Simulation summary

At the RPBE//rev-vdW-DF2 level, the reaction 1/2 [RhCl3]2(g) + SiH3CH3(g) → Rh(s) + SiCl3CH3(g) + 3/2 H2(g) (remark: this method missed its lab check, putting depositions too far uphill) shows a reaction energy (electronic) of -3.88 eV, a Gibbs reaction energy at 200 °C, all gases at 1 bar each of -4.29 eV, a Gibbs reaction energy at 300 °C, all gases at 1 bar each of -4.36 eV and a Gibbs reaction energy at 400 °C, all gases at 1 bar each of -4.44 eV.
According to rev-vdW-DF2, the reaction 20 Mo(s) + Mo((CH3)3CN)2Cl2(g) → MoCl2(s) + 8 Mo2C(s) + 2 Mo2N(s) + 9 H2(g) (remark: this method missed its lab check, putting depositions too far uphill) has a reaction energy (electronic) of -3.67 eV, a Gibbs reaction energy at 200 °C, all gases at 1 bar each of -10.05 eV, a Gibbs reaction energy at 300 °C, all gases at 1 bar each of -10.92 eV and a Gibbs reaction energy at 400 °C, all gases at 1 bar each of -11.83 eV.
According to RPBE//rev-vdW-DF2, the reaction Mo(C6H6)2(g) + 2 SiH3CH3(g) → MoSi2(s) + 2 C6H6(g) + C2H2(g) + 5 H2(g) (remark: this method missed its lab check, putting depositions too far uphill) has a reaction energy (electronic) of 0.64 eV, a Gibbs reaction energy at 200 °C, all gases at 1 bar each of -2.72 eV, a Gibbs reaction energy at 300 °C, all gases at 1 bar each of -3.31 eV and a Gibbs reaction energy at 400 °C, all gases at 1 bar each of -3.91 eV.
At the RPBE//rev-vdW-DF2 level, the reaction Ru(cymene)(tmm)(g) + 28/3 HCHO(g) → Ru(s) + 7 C2H2(g) + 28/3 CO(g) + 37/3 H2(g) (cymene: p-cymene, tmm: trimethylenemethane) (remark: this method missed its lab check, putting depositions too far uphill) shows a reaction energy (electronic) of 18.63 eV, a Gibbs reaction energy at 200 °C, all gases at 1 bar each of 3.50 eV, a Gibbs reaction energy at 300 °C, all gases at 1 bar each of 0.95 eV and a Gibbs reaction energy at 400 °C, all gases at 1 bar each of -1.64 eV.
At the r2SCAN+rVV10//rev-vdW-DF2 level, the gas-to-solid reaction forming one TiSi$_{2}$(s) from TiF$_{4}$(g) and 8 SiHCl$_{3}$(g), with 4 SiCl$_{4}$(g), 2 SiF$_{2}$(g) and 8 HCl(g) as by-products (remark: this method missed its lab check, putting depositions too far uphill) shows a reaction energy (electronic) of 9.19 eV, a Gibbs reaction energy at 200 °C, all gases at 1 bar each of 6.07 eV, a Gibbs reaction energy at 300 °C, all gases at 1 bar each of 5.46 eV and a Gibbs reaction energy at 400 °C, all gases at 1 bar each of 4.86 eV.
According to r2SCAN+rVV10//rev-vdW-DF2, the reaction Co(iPr-dad)2(g) + Si2H6(g) → CoSi2(s) + 8/3 CH3CCH(g) + 2 CH3CN(g) + C2H4(g) + 2 HCN(g) + 23/3 H2(g) (iPr-dad: 1,4-diisopropyl-1,4-diazabutadiene) (remark: this method missed its lab check, putting depositions too far uphill) has a reaction energy (electronic) of 12.01 eV, a Gibbs reaction energy at 200 °C, all gases at 1 bar each of 0.94 eV, a Gibbs reaction energy at 300 °C, all gases at 1 bar each of -1.00 eV and a Gibbs reaction energy at 400 °C, all gases at 1 bar each of -2.94 eV.
At the r2SCAN+rVV10//rev-vdW-DF2 level, the reaction 3 Ir(EtCp)(cod)(g) + 10 SiH3Cl(g) → Ir3Si5(s) + 3 cyclo[C(CHCH3)CHCHCHCH](g) + 3 CHCCCH(g) + 5 SiCl2(g) + 6 C2H2(g) + 51/2 H2(g) (cod: 1,5-cyclooctadiene) (remark: this method missed its lab check, putting depositions too far uphill) shows a reaction energy (electronic) of 37.02 eV, a Gibbs reaction energy at 200 °C, all gases at 1 bar each of 12.74 eV, a Gibbs reaction energy at 300 °C, all gases at 1 bar each of 8.51 eV and a Gibbs reaction energy at 400 °C, all gases at 1 bar each of 4.21 eV.
According to optB88-vdW//rev-vdW-DF2, the reaction 1/2 [IrCl3]2(g) + 3/4 Si2H6(g) → Ir(s) + 3/2 SiCl2(g) + 9/4 H2(g) (remark: this method missed its lab check, putting depositions too far uphill) has a reaction energy (electronic) of -2.16 eV, a Gibbs reaction energy at 200 °C, all gases at 1 bar each of -3.84 eV, a Gibbs reaction energy at 300 °C, all gases at 1 bar each of -4.15 eV and a Gibbs reaction energy at 400 °C, all gases at 1 bar each of -4.47 eV.